Computed values

compound	space group	system	theory	surface energy [J/m²]
CsSrRu4As4	P4/nmm	(001) surface	r2SCAN	0.3
rhombohedral CsC$_{4}$	R$\bar{3}$m, No. 166	(0001) surface	r2SCAN+rVV10	0.1
cubic K$_{2}$Pb$_{2}$Te$_{3}$	I2$_{1}$3, No. 199	(211) surface	r2SCAN+rVV10	0.3
tetragonal Sc$_{8}$V$_{7}$O$_{28}$(NO$_{4}$)	I$\bar{4}$2m, No. 121	(110) surface	r2SCAN	0.5